DFT results

[rev-vdW-DF2] cyclo[CH2CH2CH2CH2CH]* dissociation to cyclo[CH2CH2CH2CHCH]* + H* over the Sc/Si-terminated (010) surface of ScSi (indexed with c < a < b) (remark: not checked against measurements; the program warned about an electronic state): reaction energy with each species adsorbed separately = 0.39 eV
[LAK on r2SCAN geometries] amorphous In-Ga oxide (In:Ga = 1:1), O atom (bonded to 2 In and 1 Ga; 3.24 Å from the defect) at interstitial H (charge -1; as H on metal; nearest metals Ga at 1.8 Å, In at 2.0 Å, In at 2.7 Å, In at 3.1 Å and In at 3.4 Å) (remark: such values missed their lab check; a learned potential made the glass; usually not the lowest form at this charge; includes a lasting rearrangement of the glass): ¹⁷O quadrupole coupling C_Q (eQV_zz/h) = 4.83 MHz